Computed values

At the GGA-PBEsol level, the point defect C_N (next to 1 Cr, 1 Ti and 4 W) in TiWCr₂N₂ [P4mm] (1 in 8) shows a mean density of states in a window of roughly ±0.4 eV centred on EF of 0.442 states/eV per atom. According to rVV10, the point defect Nb_Ta in Ta₂WVS₈ [P6̄m2] (1 in 6) has a mean density of states in a window of roughly ±0.4 eV centred on EF of 0.444 states/eV per atom, a spin polarization near EF of -12.24 % and a largest local magnetic moment (spin contribution) of 0.866 Bohr magnetons. At the PBEsol+SOC level, the point defect O_F in ordered Hf₀.₅Ti₀.₅F₃ [Fm3̄m] (16.7% O) shows a mean density of states in a window of roughly ±0.4 eV centred on EF of 0.304 states/eV per atom, a total spin magnetic moment of the cell of 0.999 Bohr magnetons, a largest local magnetic moment (spin contribution) of 0.855 Bohr magnetons and a maximum absolute local orbital moment of 0.053 Bohr magnetons. At the r²SCAN level, the point defect Ge_O in pyrite IrO₂ (1 in 32) shows a mean density of states in a window of roughly ±0.4 eV centred on EF of 0.597 states/eV per atom. According to BLYP, the point defect Sr_Ru in rutile RuO₂ (1 in 8) has a mean density of states in a window of roughly ±0.4 eV centred on EF of 0.606 states/eV per atom. At the rVV10 level, a neutral Se-on-S antisite in TiPt2S2Se4 [P-3m1] (36-atom cell) shows a mean density of states in a window of roughly ±0.4 eV centred on EF of 0.390 states/eV per atom. According to vdW-DF2, the point defect In_Au (5-fold site) in Sr₂Au₃AgGa₄ [C222] (1 in 9) has a mean density of states in a window of roughly ±0.4 eV centred on EF of 0.541 states/eV per atom. According to GGA-PBEsol, a neutral In vacancy in Ti2InGa [P4/mmm] (32-atom cell) has a mean density of states in a window of roughly ±0.4 eV centred on EF of 0.840 states/eV per atom. According to r²SCAN, the point defect Pt_Pd in CaPd₃Au₂ [P6/mmm] (16.7% Pt) has a mean density of states in a window of roughly ±0.4 eV centred on EF of 0.504 states/eV per atom. According to GGA-PBEsol, a neutral Te-on-Cr antisite in MnCr2TeO8 [Cmmm] (24-atom cell) (remark: not the ground state) has a mean density of states in a window of roughly ±0.4 eV centred on EF of 0.307 states/eV per atom, a spin polarization near EF of 45.92 %, a total spin magnetic moment of the cell of 12.37 Bohr magnetons and a largest local magnetic moment (spin contribution) of 2.220 Bohr magnetons. At the optB88-vdW level, the point defect W_Se (q = 0) (next to 2 Ta and 1 W) in TaWSe₄ [Pmma] (24-atom cell) shows a mean density of states in a window of roughly ±0.4 eV centred on EF of 0.335 states/eV per atom. According to r²SCAN, Sc₂FeRu₃C₂P₂ [Cm] has a mean density of states in a window of roughly ±0.4 eV centred on EF of 0.418 states/eV per atom and an excess enthalpy over a mechanical mixture of Cmcm ScFe₂CP and Cmcm ScRu₂CP of 12.66 meV per atom. According to r²SCAN, a neutral In-on-Ag antisite in ScAg2In [Fm-3m] (64-atom cell) (remark: doubtful) has a mean density of states in a window of roughly ±0.4 eV centred on EF of 0.388 states/eV per atom. According to optB88-vdW, Pb substituting for Ta in 1T-TaS2 [P-3m1] (25% Pb) has a mean density of states in a window of roughly ±0.4 eV centred on EF of 0.302 states/eV per atom. At the GGA-PBEsol level, Hg substituting for Ga in YPd8Ga4 [C2/m] (1 in 8) (remark: doubtful: it relaxed to a cell whose proportions differ from the given one's by over 8%) shows a mean density of states in a window of roughly ±0.4 eV centred on EF of 0.404 states/eV per atom. At the r²SCAN+D3(BJ) level, a neutral Ta-on-V antisite in Ta2V3Mo [R-3m] (24-atom cell) shows a mean density of states in a window of roughly ±0.4 eV centred on EF of 0.625 states/eV per atom. At the BEEF-vdW level, Ca₂Cu₃ZnGa₄ [P4̄m2] shows a mean density of states in a window of roughly ±0.4 eV centred on EF of 0.430 states/eV per atom. According to BLYP, SrAu₃Si₂ [P1̄] has a mean density of states in a window of roughly ±0.4 eV centred on EF of 0.374 states/eV per atom. According to AM05, the point defect O_C in YRhBC [P4/nmm] (1 in 8) has a mean density of states in a window of roughly ±0.4 eV centred on EF of 0.359 states/eV per atom. At the r²SCAN+SOC level, Li substituting for Pt in PtCu3 [Pm-3m] (1 in 8) shows a mean density of states in a window of roughly ±0.4 eV centred on EF of 0.384 states/eV per atom. According to r²SCAN-L, the point defect Ga_Mo in A15 Mo₃Si (1 in 24) has a mean density of states in a window of roughly ±0.4 eV centred on EF of 0.509 states/eV per atom. At the r²SCAN+SOC level, Pd substituting for Au in WPt6Au [P4/mmm] (1 in 4) shows a mean density of states in a window of roughly ±0.4 eV centred on EF of 0.725 states/eV per atom. According to rVV10, ordered HfTaTe₀.₇₅Se₀.₂₅ [I4mm] has a mean density of states in a window of roughly ±0.4 eV centred on EF of 0.639 states/eV per atom and an excess enthalpy over a mechanical mixture of P4/nmm HfTaSe and P4/nmm HfTaTe of 2.925 meV per atom. At the HSE level, Ta₅Cu₄Ge₄ [I4/m] shows a mean density of states in a window of roughly ±0.4 eV centred on EF of 0.221 states/eV per atom.